According to r2SCAN, a sheet of gallium selenide has an orientationally averaged effective hole mass (harmonic average) of 2.827 m₀ and a mean 2D Young's modulus of 78.26 N/m. At the PBE level, Al2GaP2As [Cm] shows an orientationally averaged effective hole mass (harmonic average) of 0.338 m₀. According to PBEsol, Mg2C [Fm-3m] (-3.6% uniaxial strain along [001]) has an orientationally averaged effective hole mass (harmonic average) of 0.373 m₀, a ΔE vs. the undeformed cell of 16.31 meV atom⁻¹ and an axial stress under uniaxial loading (tensile positive) of -11.14 GPa. According to PBE, LaLuAl2O6 [I-42m] (+0.75% biaxial strain in the (001) plane) has an orientationally averaged effective hole mass (harmonic average) of 1.103 m₀, a ΔE vs. the undeformed cell of 0.977 meV atom⁻¹ and a mean in-plane stress (negative in compression) of 2.193 GPa. According to GLLB-SC, a sheet of WSSe has an orientationally averaged effective hole mass (harmonic average) of 0.427 m₀. According to LDA, PbGeO₂ [Pnma] (at the lattice parameters of CdGeO₂) has an orientationally averaged effective hole mass (harmonic average) of 0.566 m₀. According to optB88-vdW, Y₂GeSnO₇ [Cm] (remark: doubtful) has an orientationally averaged effective hole mass (harmonic average) of 2.422 m₀. According to GLLB-SC, ZrP₂S₆ [Fdd2] ((100) plane strained biaxially by +2.4%) has an orientationally averaged effective hole mass (harmonic average) of 1.706 m₀. At the rSCAN level, GaC₂N [P222₁] shows an orientationally averaged effective hole mass (harmonic average) of 0.421 m₀. At the LDA level, defect chalcopyrite mercury gallium selenide [I4̄] (+0.75% [001] uniaxial strain) shows an orientationally averaged effective hole mass (harmonic average) of 0.199 m₀. According to PBEsol, sphalerite zinc selenide (+2.4% [110] uniaxial strain) has an orientationally averaged effective hole mass (harmonic average) of 0.215 m₀, a ΔE vs. the undeformed cell of 2.927 meV atom⁻¹ and an axial stress under uniaxial loading (tensile positive) of 1.809 GPa. Measurements on unstrained ZnSe (zincblende, F-43m) find a hole mass of 0.6 m_e. According to PBE, CdSnSSe [Pmm2] has an orientationally averaged effective hole mass (harmonic average) of 0.712 m₀.